A neutral vacant Ba site (6-fold site) in hexagonal Ba2Mg2Sb2O (P6_3/mmc, no. 194) (supercell size: 42 atoms) was studied in TASK (remark: doubtful: the moment doesn't fit the electron count, so bands are partly filled on this k-mesh), where its total spin moment m_s of the cell equals 1.219 μB and its maximum local spin moment equals 0.073 μB.

Within DFT (LDA), a Ge-on-Ga substitution in triclinic CrGaSe3 (P-1, no. 2) (1 out of 6) is found to have a total spin moment m_s of the cell of 17.01 μB and a maximum local spin moment of 3.309 μB.

A Si-on-Te substitution in cubic MgTe (F-43m, no. 216) (1 out of 16) was studied in RS-DDH, where its total spin moment m_s of the cell equals 2 μB and its maximum local spin moment equals 0.400 μB.

Within DFT-PBEsol, monoclinic Cd6Zn2S2AsSe5 (Pm, no. 6) (near configuration) (remark: doubtful) is found to have a total spin moment m_s of the cell of 0.158 μB, a maximum local spin moment of 0.033 μB and a defect–defect interaction energy (negative if attractive) of -0.278 eV.

Within r2SCAN+rVV10, a N-on-S substitution (site 4 of 4) in orthorhombic Y2MnS4 (Cmc2_1, no. 36) (1 out of 16) (remark: not the ground state) is found to have a total spin moment m_s of the cell of 19 μB and a maximum local spin moment of 4.391 μB.

Ag substituting for Zn in ZnAl2Se3Te (P1) (1 in 5) was studied in r2SCAN+D3(BJ), where its total spin moment m_s of the cell equals 1 μB and its maximum local spin moment equals 0.283 μB.

Within rVV10, a neutral vacant O site in trigonal MnPd2O6 (P-31m, no. 162) (supercell size: 27 atoms) is found to have a total spin moment m_s of the cell of 9 μB and a maximum local spin moment of 2.520 μB.

Within hybrid DFT (HSE06), a neutral vacant K site in cubic KBaCoH6 (F-43m, no. 216) (supercell size: 36 atoms) is found to have a total spin moment m_s of the cell of 1 μB.

Within vdW-DF2, Pt substituting for Ru (7-fold site) in Ru3Co4Ge2Si2 (P3m1) (1 in 9) (remark: doubtful) is found to have a total spin moment m_s of the cell of 3.26 μB.

Within mTASK, a P-on-S substitution (1-fold site) in tetragonal BiSbOS2 (P4/nmm, no. 129) (dopant: P, 12.5%) (remark: doubtful) is found to have a total spin moment m_s of the cell of 0.259 μB and a maximum local spin moment of 0.076 μB.

An Au-on-Si substitution (site 2 of 4) in triclinic SiO2 (P1, no. 1) (1 out of 8) was studied in WC, where its total spin moment m_s of the cell equals 1 μB and its maximum local spin moment equals 0.410 μB.

A Cr-on-Ta substitution in M-type GdTaO4 (C2/c, no. 15) (1 out of 4) was studied in DFT (r2SCAN), where its total spin moment m_s of the cell equals 29 μB and its maximum local spin moment equals 6.942 μB.

Within DFT (r2SCAN), a Sb-on-Cd substitution in trigonal Mg2CdZnSe4 (P3m1, no. 156) (1 out of 4) (remark: doubtful: the moment doesn't fit the electron count, so bands are partly filled on this k-mesh) is found to have a total spin moment m_s of the cell of 0.889 μB and a maximum local spin moment of 0.326 μB.

Within DFT (r2SCAN), a neutral vacant Ga site (next to 4 Au and 8 Rh) in tetragonal FeRh4AuGa2 (P4/mmm, no. 123) (supercell size: 32 atoms) (remark: doubtful) is found to have a total spin moment m_s of the cell of 20.43 μB.

A neutral vacant I site (next to 2 Ge) in tetragonal Cs2GeI4 (I4/mmm, no. 139) (supercell size: 35 atoms) was studied in vdW-DF-cx (remark: doubtful), where its total spin moment m_s of the cell equals 0.463 μB and its maximum local spin moment equals 0.085 μB.

Ni substituting for Cu (3-fold site) in TiCu3O4 (Cm) (1 in 9) was studied in r2SCAN+rVV10, where its total spin moment m_s of the cell equals 1.995 μB and its maximum local spin moment equals 1.722 μB.

A neutral vacant P site (site 2 of 3) in orthorhombic Al7P3As3Sb (Imm2, no. 44) (supercell size: 28 atoms) was studied in DFT-PBEsol (remark: doubtful), where its total spin moment m_s of the cell equals 0.246 μB and its maximum local spin moment equals 0.018 μB.

A Ti-on-In substitution in rhombohedral HgInAsSe (R3m, no. 160) (1 out of 7) was studied in DFT-PBEsol, where its total spin moment m_s of the cell equals 0.926 μB and its maximum local spin moment equals 0.625 μB.

Within r2SCAN+D3(BJ), a neutral vacant I site (site 1 of 3) in monoclinic Mg2BrI3 (Pm, no. 6) (supercell size: 24 atoms) is found to have a total spin moment m_s of the cell of 1 μB and a maximum local spin moment of 0.067 μB.

Within optPBE-vdW, a neutral V vacancy in a sheet of VSe2 (36-atom cell) (remark: doubtful: the moment doesn't fit the electron count, so bands are partly filled on this k-mesh) is found to have a total spin moment m_s of the cell of 4.847 μB and a maximum local spin moment of 0.613 μB.

A Mo-on-Sb substitution (site 1 of 3) in trigonal SbTe (P-3m1, no. 164) (1 out of 18) was studied in r2SCAN+rVV10, where its total spin moment m_s of the cell equals 2.985 μB and its maximum local spin moment equals 2.325 μB.

A Cu-on-Ge substitution (5-fold site) in orthorhombic CaGe2O5 (Pbam, no. 55) (1 out of 8) was studied in DFT (r2SCAN), where its total spin moment m_s of the cell equals 1 μB and its maximum local spin moment equals 0.509 μB.

A Mn-on-Mo substitution in beta-MoSi2 (P6_222, no. 180) (1 out of 9) was studied in DFT (r2SCAN), where its total spin moment m_s of the cell equals 1.001 μB and its maximum local spin moment equals 1.688 μB.

Within r2SCAN+rVV10, Cd substituting for Na in Na2ThAg2Se4 (C2/m) (1 in 8) is found to have a total spin moment m_s of the cell of 0.926 μB and a maximum local spin moment of 0.266 μB.

A Ga-on-Ni substitution in weberite Na2NiFeF7 (1 out of 4) was studied in DFT (r2SCAN) (remark: not the ground state), where its total spin moment m_s of the cell equals 25 μB and its maximum local spin moment equals 4.048 μB.

Within rev-vdW-DF2, an As-on-O substitution (site 1 of 4) in monoclinic SrAl4O7 (C2/c, no. 15) (1 out of 28) is found to have a total spin moment m_s of the cell of 1 μB and a maximum local spin moment of 0.315 μB.

Within hybrid DFT (HSE06), an Al-on-Mg substitution in cubic MgO2 (1 out of 16) is found to have a total spin moment m_s of the cell of 1 μB and a maximum local spin moment of 0.067 μB.

Within DFT (LDA), a neutral Al vacancy (site 3 of 3) in Al3GaN4 (P3m1) (32-atom cell) (remark: doubtful: the moment doesn't fit the electron count, so bands are partly filled on this k-mesh) is found to have a total spin moment m_s of the cell of 1.885 μB and a maximum local spin moment of 0.239 μB.

Within PBEsol+SOC, Fe substituting for Pd in L12 Pd3Sn (Pm-3m) (1 in 24) (remark: doubtful: the moment doesn't fit the electron count, so bands are partly filled on this k-mesh) is found to have a total spin moment m_s of the cell of 3.094 μB, a maximum local spin moment of 2.940 μB and a maximum on-site orbital magnetic moment (absolute value) of 0.219 μB.

An O-on-F substitution (site 2 of 2) in monoclinic Ag2MnF6 (C2/m, no. 12) (dopant: O, 16.7%) was studied in PBE0, where its total spin moment m_s of the cell equals 2 μB and its maximum local spin moment equals 2.834 μB.

Within DFT (r2SCAN), Mn substituting for Zn in LiNbO3-type ZnTiO3 (R3c) (25% Mn) is found to have a total spin moment m_s of the cell of 5.001 μB and a maximum local spin moment of 4.433 μB.

Neutral Ru on the Al site (site 2 of 2) in rhombohedral Ba2RuAlO6 (R-3m, no. 166) (supercell size: 40 atoms) was studied in rev-vdW-DF2 (remark: not the ground state; doubtful: the moment doesn't fit the electron count, so bands are partly filled on this k-mesh), where its total spin moment m_s of the cell equals 7.226 μB and its maximum local spin moment equals 1.644 μB.